Calculated properties

Within PBEsol+D3(BJ), SnSiGeSe$_{6}$ (C2) (remark: doubtful: it includes the strain energy of another functional's geometry) is found to have an energy of mixing ΔE$_{mix}$ (reference states: SnGe$_{2}$Se$_{6}$ and SnSi$_{2}$Se$_{6}$, both in space group C2/c) of -1.682 meV atom⁻¹.
Within PBEsol+D3(BJ), Sn$_{2}$Si$_{3}$GeSe$_{12}$ (P1) (remark: doubtful: it includes the strain energy of another functional's geometry) is found to have an energy of mixing ΔE$_{mix}$ (reference states: SnGe$_{2}$Se$_{6}$ and SnSi$_{2}$Se$_{6}$, both in space group C2/c) of -0.634 meV atom⁻¹.